Simulation summary

MS0 predicts that Fe2Si8As3P5 in P1 (P1-ordered, unlike-pair fraction 42%) (remark: doubtful: it includes the strain energy of another functional's geometry) has an E − E(P1 order, 58% unlike pairs) of -0.054 meV per atom.
r²SCAN+SOC predicts that ordered RhAl0.625Ga0.375 in R3 (remark: doubtful: it includes the strain energy of another functional's geometry) has an E − E(P1 order, 58% unlike pairs) of -0.778 meV per atom.